{"formula": "Ga2PtZr", "sg": "Pnma", "case": "(001) facet, slab thickness = 4.9 Å", "xc": "HSE06", "work function [eV]": 4.42}
{"formula": "Pd5Rh", "sg": "P4/mmm", "case": "(110) facet, slab thickness = 3.9 Å", "xc": "HSE06", "work function [eV]": 5.06}